Calculated properties

gas-phase dissociative electron attachment e⁻ + SiMe3(CF3) → SiMe2(CF3) + CH3⁻ by CCSD(T)//ωB97X-D3(BJ) (remark: not checked against measurements) → thermodynamic threshold energy at 0 K 3.96 eV
gas-phase ion-pair formation e⁻ + SePh2 → SePh⁻ + Ph⁺ + e⁻ by r2SCAN-D4//ωB97X-D3(BJ) (remark: not checked against measurements) → thermodynamic threshold energy at 0 K 8.88 eV
the gas-phase dissociative ionization e⁻ + Ge(hmds)2 → Ge(hmds)⁺ + hmds + 2 e⁻, hmds: bis(trimethylsilyl)amido by r2SCAN-D4//ωB97X-D3(BJ) (remark: not checked against measurements) → thermodynamic threshold energy at 0 K 9.04 eV
the gas-phase ion-pair formation e⁻ + ReO(NMe2) → ReO⁻ + NMe2⁺ (rearranged) + e⁻ by B2GP-PLYP-D3(BJ)//ωB97X-D3(BJ) (remark: not checked against measurements) → thermodynamic threshold energy at 0 K 8.36 eV
the gas-phase dissociative electron attachment e⁻ + Ge(dmae)2 → Ge(dmae) + dmae⁻, dmae: 2-dimethylaminoethoxo by B2GP-PLYP-D3(BJ)//ωB97X-D3(BJ) (remark: not checked against measurements) → thermodynamic threshold energy at 0 K 2.44 eV
gas-phase dissociative ionization e⁻ + MnCp(CO)(SMe2) → MnCp(CO) + Me2S⁺ + 2 e⁻ by ωB97M-V//ωB97X-D3(BJ) (remark: not checked against measurements) → thermodynamic threshold energy at 0 K 9.23 eV
the gas-phase dissociative electron attachment e⁻ + SbCl2(NiPr2) → SbCl2 + NiPr2⁻ by B2GP-PLYP-D3(BJ)//ωB97X-D3(BJ) (remark: not checked against measurements) → thermodynamic threshold energy at 0 K 1.74 eV
gas-phase dissociative ionization e⁻ + Hf(NH2)(NMe2)3 → Hf(NH2)(NMe2)2 + NMe2⁺ (rearranged) + 2 e⁻ by r2SCAN-D4//ωB97X-D3(BJ) (remark: not checked against measurements) → thermodynamic threshold energy at 0 K 9.79 eV
gas-phase dissociative electron attachment e⁻ + Hf(allyl)(NMe2)3 → Hf(NMe2)3⁻ + allyl by B2GP-PLYP-D3(BJ)//ωB97X-D3(BJ) (remark: not checked against measurements) → thermodynamic threshold energy at 0 K 2.85 eV
gas-phase ion-pair formation e⁻ + Co(vtms)(CO)2(NO) → Co(vtms)(CO)2⁺ + NO⁻ + e⁻, vtms: vinyltrimethylsilane by B2GP-PLYP-D3(BJ)//ωB97X-D3(BJ) (remark: not checked against measurements) → thermodynamic threshold energy at 0 K 7.77 eV
gas-phase dissociative ionization e⁻ + Zr(tBu)(OMe)3 → Zr(tBu)(OMe)2⁺ + OCH3 + 2 e⁻ by B2GP-PLYP-D3(BJ)//ωB97X-D3(BJ) (remark: not checked against measurements) → thermodynamic threshold energy at 0 K 10.50 eV
gas-phase dissociative ionization e⁻ + Zr(NH2)(NMe2) → Zr(NH2) + NMe2⁺ (rearranged) + 2 e⁻ by B2GP-PLYP-D3(BJ)//ωB97X-D3(BJ) (remark: not checked against measurements; a ground state's spin is unsure; spin-contaminated) → thermodynamic threshold energy at 0 K 9.59 eV
the gas-phase ion-pair formation e⁻ + GeCl3(hfac) → GeCl2(hfac)⁺ + Cl⁻ + e⁻, hfac: hexafluoroacetylacetonato by B2GP-PLYP-D3(BJ)//ωB97X-D3(BJ) (remark: not checked against measurements) → thermodynamic threshold energy at 0 K 6.81 eV
gas-phase dissociative ionization e⁻ + Fe(iPr-amd)2 → Fe(iPr-amd) + iPr-amd⁺ (rearranged) + 2 e⁻, iPr-amd: N,N'-diisopropylacetamidinato by r2SCAN-D4//ωB97X-D3(BJ) (remark: not checked against measurements; a ground state's spin is unsure) → thermodynamic threshold energy at 0 K 9.84 eV
gas-phase ion-pair formation e⁻ + In(NHMe)3 → In(NHMe)2⁻ + NHMe⁺ (rearranged) + e⁻ by CCSD(T)//ωB97X-D3(BJ) (remark: not checked against measurements) → thermodynamic threshold energy at 0 K 6.75 eV
gas-phase ion-pair formation e⁻ + Si(NMe2)(OMe)3 → Si(OMe)3⁻ + NMe2⁺ (rearranged) + e⁻ by B2GP-PLYP-D3(BJ)//ωB97X-D3(BJ) (remark: not checked against measurements) → thermodynamic threshold energy at 0 K 8.79 eV
gas-phase dissociative electron attachment e⁻ + MgCp(NHMe) → MgCp⁻ + NHMe by CCSD(T)//ωB97X-D3(BJ) (remark: not checked against measurements) → thermodynamic threshold energy at 0 K 2.27 eV
the gas-phase dissociative electron attachment e⁻ + Y(NMe2)2(OH) → Y(NMe2)2 + OH⁻ by PBE0-D3(BJ)//ωB97X-D3(BJ) (remark: not checked against measurements) → thermodynamic threshold energy at 0 K 3.59 eV
gas-phase ion-pair formation e⁻ + Ni(OH)(hfac) → Ni(hfac)⁺ + OH⁻ + e⁻, hfac: hexafluoroacetylacetonato by ωB97M-V//ωB97X-D3(BJ) (remark: not checked against measurements) → thermodynamic threshold energy at 0 K 10.00 eV
the gas-phase dissociative electron attachment e⁻ + ZrH(iPr)3 → ZrH(iPr)2⁻ (rearranged) + iPr by B2GP-PLYP-D3(BJ)//ωB97X-D3(BJ) (remark: not checked against measurements; a ground state's spin is unsure) → thermodynamic threshold energy at 0 K 2.43 eV
gas-phase dissociative ionization e⁻ + AsMe2(NEt2) → AsMe2⁺ + NEt2 + 2 e⁻ by r2SCAN-D4//ωB97X-D3(BJ) (remark: not checked against measurements) → thermodynamic threshold energy at 0 K 10.04 eV
GeH<sub>3</sub>⁺ + hmds + 2 e⁻ channel of gas-phase electron-impact ionization of GeH<sub>3</sub>(hmds), hmds: bis(trimethylsilyl)amido by B2GP-PLYP-D3(BJ)//ωB97X-D3(BJ) (remark: not checked against measurements) → thermodynamic threshold energy at 0 K 11.83 eV
gas-phase ion-pair formation e⁻ + SbH2(NEt2) → SbH2⁻ + NEt2⁺ (rearranged) + e⁻ by CCSD(T)//ωB97X-D3(BJ) (remark: not checked against measurements) → thermodynamic threshold energy at 0 K 5.82 eV
DD process e⁻ + W(CO)<sub>4</sub>(NC5H5) → W(CO)<sub>4</sub>⁻ + NC5H5⁺ + e⁻ in the gas phase, py: pyridine by PBE0-D3(BJ)//ωB97X-D3(BJ) (remark: not checked against measurements) → thermodynamic threshold energy at 0 K 8.69 eV
dissociative electron attachment to gas-phase TaCl<sub>3</sub>(OH) yielding rearranged TaCl<sub>2</sub>(OH)⁻ and Cl by r2SCAN-D4//ωB97X-D3(BJ) (remark: not checked against measurements) → thermodynamic threshold energy at 0 K 3.54 eV
gas-phase dissociative electron attachment e⁻ + La(NH2)(NEtMe)2 → La(NEtMe)2⁻ + NH2 by r2SCAN-D4//ωB97X-D3(BJ) (remark: not checked against measurements) → thermodynamic threshold energy at 0 K 3.36 eV
gas-phase dissociative ionization e⁻ + WCl5(NEt2) → WCl4(NEt2) + Cl⁺ + 2 e⁻ by ωB97M-V//ωB97X-D3(BJ) (remark: not checked against measurements) → thermodynamic threshold energy at 0 K 14.91 eV
gas-phase dissociative electron attachment e⁻ + MgPhCl → MgPh⁻ + Cl by B2GP-PLYP-D3(BJ)//ωB97X-D3(BJ) (remark: not checked against measurements) → thermodynamic threshold energy at 0 K 3.69 eV
gas-phase dissociative ionization e⁻ + Pt(CO)2(NMe3) → Pt(CO)(NMe3)⁺ + CO + 2 e⁻ by r2SCAN-D4//ωB97X-D3(BJ) (remark: not checked against measurements) → thermodynamic threshold energy at 0 K 8.69 eV
the gas-phase ion-pair formation e⁻ + Nb(iPr)F4 → Nb(iPr)F3⁺ + F⁻ + e⁻ by PBE0-D3(BJ)//ωB97X-D3(BJ) (remark: not checked against measurements) → thermodynamic threshold energy at 0 K 9.12 eV
gas-phase dissociative ionization e⁻ + Sc(NH2)(OiPr)2 → Sc(OiPr)2⁺ + NH2 + 2 e⁻ by ωB97M-V//ωB97X-D3(BJ) (remark: not checked against measurements) → thermodynamic threshold energy at 0 K 9.77 eV
the gas-phase dissociative electron attachment e⁻ + Hnacnac → CH3NHC(CH2)CHC(CH3)NCH3 + H⁻, parent molecule: N,N'-dimethyl-2,4-pentanediimine (enamine) by CCSD(T)//ωB97X-D3(BJ) (remark: not checked against measurements) → thermodynamic threshold energy at 0 K 3.01 eV